First-principles data

r²SCAN predicts that La2PtCuC [P4/mmm] has a volumetric mass density of 8.194 g/cm^3, a nearest-neighbor distance averaged over all atoms of 2.507 Å, an a-axis length of 5.362 Å, a c lattice constant of 3.866 Å and an average of the 2 shortest interatomic distances from the Pt site of 1.933 Å. optB86b-vdW gives tetragonal Sr2Fe2OS2Cl2 [I4/mmm, no. 139] (-2% uniaxial strain along [001]) an electronic DOS in a window of about ±0.2 eV centered on the Fermi energy of 0.458 states/eV per atom, a spin polarisation of the electronic states near the Fermi level of -61.22 % and a largest on-site spin moment of 3.457 μ_B.